Computed values

Q: What does TASK give for an N vacancy plus F close to the interface between Si3N4 and a polar face of GaN (Si3N4/GaN interface 1, gallium-polar (0001) orientation of the GaN, 1.4 Å into the GaN) (remark: one site in one model; a metastable level in HSE06; the same calculation in HSE06 missed its lab check)?
A: The +2/+1 trap level above the GaN valence band edge is 2.72 eV and the +1/0 trap level above the GaN valence band edge is 1.96 eV.

Task: estimate the TASK result for an N vacancy with added 2 H near the interface of Al2O3 on GaN(0001) (6.2 Å into the GaN from interface 2, the N face, (000-1), of GaN against Al2O3) (remark: one site in one model; the passivant doesn't stay bonded at the defect; the same calculation in HSE06 missed its lab check).
Answer: +3/+1 trap level above the GaN valence band edge 0.29 eV

Q: What does HISS give for a near-interface O interstitial at Al2SiO5 on GaN(0001) (0.0 Å into the amorphous Al2SiO5 from interface 2, the N face, (000-1), of GaN against Al2SiO5, bonded to 1 Al + 3 Ga at charge +2, bonded to 1 Ga + 2 Si at charge -2) (remark: one site in one model; the same calculation in HSE06 missed its lab check)?
A: The 0/-2 trap level above the GaN valence band edge is 2.98 eV.

Task: estimate the TASK result for interstitial O near the interface of SiO2 on the polar faces of GaN (0.8 Å into the amorphous SiO2 from interface 1, the Ga face, (0001), of GaN against SiO2, bonded to 2 Ga + 1 Si at charge +1, bonded to 1 Ga + 1 Si at charge -2) (remark: one site in one model; the defect moves or rebonds away from this site; the same calculation in HSE06 missed its lab check).
Answer: 0/-2 trap level above the GaN valence band edge 1.28 eV

Task: estimate the HSE06 result for an Al vacancy near the interface of Al0.5Ga0.5N strained in-plane to the GaN(0001) lattice (4.1 Å into Al0.5Ga0.5N from interface 1, Ga-face (0001) GaN against Al0.5Ga0.5N, site bonded to 4 N) (remark: one site in one model; a metastable level; the defect moves or rebonds away from this site; not converged with the cell's size; this method missed its lab check).
Answer: +3/+2 trap level above the GaN valence band edge 1.09 eV, E_c − E(+3/+2), GaN 2.12 eV, +3/+2 trap level above the Al0.5Ga0.5N valence band edge 1.36 eV and E_c − E(+3/+2), Al0.5Ga0.5N 2.79 eV